Simulation summary

- Ni1 O8 Re2 (C2/m): r2SCAN+U+rVV10 elastic constant C44 35.0 GPa, elastic constant C55 19.5 GPa, elastic constant C66 32.3 GPa, elastic constant C15 2.7 GPa, elastic constant C25 -11.2 GPa, elastic constant C35 -6.1 GPa
- Cu6 Mn1 Pd1 (P-6m2): r2SCAN elastic constant C11 217 GPa, elastic constant C12 145 GPa, elastic constant C13 98.1 GPa, elastic constant C33 262 GPa, elastic constant C44 41.0 GPa
- HfTi5C5 (C2/m): r2SCAN elastic constant C46 -1.0 GPa
- La1 Mn1 O4 Sr1 (Cmcm): r2SCAN+U elastic constant C44 79.4 GPa, elastic constant C55 91.7 GPa, elastic constant C66 81.7 GPa
- Ni1 O4 Pt1 (Cmmm): r2SCAN+U elastic constant C11 447 GPa, elastic constant C12 43.0 GPa, elastic constant C13 102 GPa, elastic constant C22 255 GPa, elastic constant C23 142 GPa, elastic constant C33 437 GPa
- La3 O3 Sb1 (C2/m): r2SCAN elastic constant C44 38.6 GPa, elastic constant C55 37.5 GPa, elastic constant C66 33.4 GPa, elastic constant C15 3.3 GPa, elastic constant C25 1.6 GPa, elastic constant C35 -7.5 GPa
- CuCr4O12 (C2): r2SCAN+U elastic constant C46 -2.3 GPa
- HgUO4 (Cmmm): r2SCAN+rVV10 elastic constant C44 49.7 GPa, elastic constant C55 19.5 GPa, elastic constant C66 2.5 GPa
- MgTi2Ir3 (P4/mmm): r2SCAN elastic constant C11 361 GPa, elastic constant C12 99.9 GPa, elastic constant C13 132 GPa, elastic constant C33 236 GPa, elastic constant C44 101 GPa, elastic constant C66 93.9 GPa
- ZrTiBi4 (I422): r2SCAN+rVV10 elastic constant C11 156 GPa, elastic constant C12 38.6 GPa, elastic constant C13 56.7 GPa, elastic constant C33 123 GPa, elastic constant C44 29.7 GPa, elastic constant C66 49.2 GPa
- Bi1 In8 (I4/mmm): r2SCAN elastic constant C11 69.7 GPa, elastic constant C12 22.9 GPa, elastic constant C13 34.8 GPa, elastic constant C33 38.9 GPa, elastic constant C44 -0.2 GPa, elastic constant C66 4.7 GPa
- F1 Rb3 Te1 (Pm-3m): r2SCAN+rVV10 elastic constant C11 46.5 GPa, elastic constant C12 10.5 GPa, elastic constant C44 12.0 GPa